* Mo [Im-3m], step along [-111] on the (211) surface, unreconstructed, one layer high: GGA-PBEsol (remark: not checked against measurements; not resolved from the numerical error) prefactor A of the repulsive energy per unit length A/w² between steps a distance w apart -282 meV Å
* hexagonal Co [P6₃/mmc], step edge parallel to [0001] between (101̄0) terraces, not reconstructed, height of one monolayer: GGA-PBEsol (remark: not checked against measurements; not resolved from the numerical error) prefactor A of the repulsive energy per unit length A/w² between steps a distance w apart 36 meV Å